Computed values

[transition-state theory on ωB97M-V//r2SCAN+rVV10] methylated a-SiO₂ (SiOCH model) with 2.8 Si-CH₃ and 1.4 OH per nm², tricarbonyl(2,3-dimethylbutadiene)ruthenium adsorbed on a full inhibitor layer of acetic acid (bound by AcOH + OH* → C2H3O2* + H2O; 0.7 per nm²), at a gas pressure of 10 Pa, in a 1.45 nm² simulation cell (remark: not checked against measurements; one patch of a glass that a learned potential made; the slab may have a lower form; with estimated vibrations): log10 of the equilibrium fractional coverage of the molecular (non-dissociated) precursor state at 250 °C, ignoring its reactions = -8.9
[transition-state theory on ωB97M-V//r2SCAN+rVV10] amorphous Al₂O₃ with 7.2×10¹⁴ OH/cm², isopropanol adsorbed, at a gas pressure of 10 Pa, in a 1.11 nm² simulation cell (remark: not checked against measurements; one patch of a glass that a learned potential made; the slab has a lower form): log10 of the equilibrium fractional coverage of the molecular (non-dissociated) precursor state at 250 °C, ignoring its reactions = -1.8
[transition-state theory on optB88-vdW//r2SCAN+rVV10] bare ruthenium(0001), tricarbonyl(trimethylenemethane)ruthenium adsorbed on a full inhibitor layer of 1-hexyne (bound by BuCCH → C6H9* + ½ H2; 6.3 per nm²), at a gas pressure of 10 Pa, in a 1.57 nm² simulation cell (remark: not checked against measurements; with estimated vibrations): log10 of the equilibrium fractional coverage of the molecular (non-dissociated) precursor state at 250 °C, ignoring its reactions = -9.7
[transition-state theory on HSE06-D3(BJ)//r2SCAN+rVV10] β-Si3N4(0001) with 6.0 OH and 6.0 NH per nm², tricarbonyl(trimethylenemethane)ruthenium adsorbed on a full inhibitor layer of bis(dimethylamino)dimethylsilane (bound by SiMe2(NMe2)2 + H* → SiC4H12N* + C2H7N; 2.0 per nm²), less one molecule per cell,, 1.50 nm² cell, gas at 10 Pa (remark: not checked against measurements; the slab has a lower form; with estimated vibrations): log10 of the equilibrium fractional coverage of the molecular (non-dissociated) precursor state at 250 °C, ignoring its reactions = -6.8